Formula, Method, Closest atomic contact across the interface [angstrom], Interface dipole [eV]
"cubic Rh(111)/cubic NaI(110) interface, lattice match 4", r²SCAN+rVV10, 2.69, 1.62
cubic TiN(100)/trigonal Hf2N2S(0001) interface, r²SCAN+rVV10, 2.09, -1.48